Formula  Symmetry  Case  Theory  Calculated lowest direct band-gap energy E<sub>dir</sub> [eV]  expt.
CuPt-ordered GaP<sub>0.5</sub>As<sub>0.5</sub>  R3m  -  HSE  1.930  GaP0.5As0.5 (alloy, F-43m): smallest direct gap 2.04 eV (polycrystal, 1e+17 carriers per cm³, 300 K, electroreflectance)
AgCu<sub>3</sub>O<sub>2</sub>  Cmce  biaxial ε<sub>∥</sub> = -1%, (001) plane  PBE+D3(BJ)+U  0.486  -
YGaAlN<sub>3</sub>  Cm  [100] axis strained uniaxially by +3%  GW (G0W0@PBE)  3.505  -
ordered Ga<sub>0.2</sub>Al<sub>0.8</sub>P  Cm  biaxial ε<sub>∥</sub> = -2%, (001) plane  GGA-PBEsol  1.940  -
HgSnCO  R3m  -  HSE  0.314  -
Ga<sub>3</sub>Al<sub>3</sub>As<sub>5</sub>Sb  P3m1  -  HSE06+D3(BJ)  0.498  -
wurtzite AlN  P63mc  +1% biaxial strain in the (0001) plane, other dimensions held  GW (G0W0@PBE)  5.394  unstrained AlN (2H, P63mc): band gap 6.2 eV (300 K)
Na<sub>2</sub>O  Pn-3m  -  GGA-PBEsol  0.636  -
ordered Sn<sub>0.25</sub>Si<sub>0.25</sub>Ge<sub>0.5</sub>  Pm  biaxial ε<sub>∥</sub> = +0.75%, (100) plane  LAK  0.195  -
InAl<sub>2</sub>N<sub>3</sub>  P3m1  -  HSE06@PBE  2.306  -
CdCl<sub>2</sub>  -  ultrathin sheet, uniaxial strain of +3% in the sheet plane, transverse to the shortest primitive vector  HSE  5.205  -
ZnAl<sub>2</sub>O<sub>4</sub> spinel  Fd-3m  [111] axis strained uniaxially by +2.25%  revPBE+D3(BJ)  4.034  -
sinoite (Si<sub>2</sub>N<sub>2</sub>O)  -  -  GW (G0W0@PBE)  6.960  -
ScTaO<sub>4</sub>  Cmc2<sub>1</sub>  -  GGA-PBE  3.487  -
MgZn<sub>4</sub>S<sub>3</sub>Se<sub>2</sub>  R3m  biaxial ε<sub>∥</sub> = -2.4%, (0001) plane  HSE  2.851  -
ScSi2NbO8  I-4m2  -3.6% biaxial strain in the (110) plane, other dimensions held  LAK  3.820  -